{"compound": "TiW7", "space_group": "P2/m", "method": "r2SCAN", "density of electronic states g(E) within roughly 0.2 eV on either side of the Fermi level [states/eV per atom]": 0.438}
{"compound": "CdCl2-type MnCl2", "space_group": "R-3m", "system": "lattice parameters set to CdCl2 values", "method": "rev-vdW-DF2", "remark": "without LO-TO splitting", "maximum zone-center phonon frequency (no LO-TO splitting) [cm⁻¹]": 214, "expt.": "unstrained MnCl2 (R-3m): highest zone-centre phonon 234.5 cm⁻¹ (298 K, A1g mode, Raman)"}
{"compound": "Ge3Si11", "space_group": "R3m", "method": "PBEsol", "lattice parameter a [angstrom]": 3.875, "c [angstrom]": 66.38, "D_calc [g/cm3]": 3.040, "⟨d_NN⟩ [angstrom]": 2.362, "shortest bond length from Ge to its first coordination sphere [angstrom]": 2.380, "maximum distance from Ge to its first-shell neighbors [angstrom]": 2.445}
{"compound": "WSn2S6", "space_group": "P-3m1", "method": "PBE", "density of electronic states g(E) within roughly 0.2 eV on either side of the Fermi level [states/eV per atom]": 0.180}